Simulation summary

hafnium lead carbide (Hf₃PbC₂) [P6₃/mmc] / r2SCAN meta-GGA / magnetization M: 0.00 μ_B/atom
ordered Hf₀.₅Zr₀.₅O₂ [I4₁/a] / DFT (PBE) / magnetization M: 0.00 μ_B/atom
lithium sulfide (Li₂S) [P-62m] / r2SCAN meta-GGA / magnetization M: 0.00 μ_B/atom
Na-Lu-Pb compound NaLuPb [P6₃/mmc] / r2SCAN meta-GGA / magnetization M: 0.00 μ_B/atom
potassium barium vanadium sulfide (KBaVS₄) [P2₁/m] / DFT (PBE) / magnetization M: 0.00 μ_B/atom
hafnium titanium nitride (Hf₂TiN₄) [Imma] / r2SCAN meta-GGA / magnetization M: 0.00 μ_B/atom
Y2Ni2In [Cmmm] / r2SCAN meta-GGA / magnetization M: 0.00 μ_B/atom
Sr-Sn compound Sr₂Sn [Pnma] / HSE06 hybrid DFT / magnetization M: 0.00 μ_B/atom
ordered GeTe₀.₅Se₀.₅ [R3m] / r2SCAN+D4 / magnetization M: 0.00 μ_B/atom
Sr2Sc2B2O5(BO3)2 [P-1] / r2SCAN meta-GGA / magnetization M: 0.00 μ_B/atom
bracewellite (chromium oxyhydroxide) / r2SCAN+U / magnetization M: 0.75 μ_B/atom
rubidium lithium silver oxide (Rb₄LiAgO₄) [C2/m] / r2SCAN meta-GGA / magnetization M: 0.00 μ_B/atom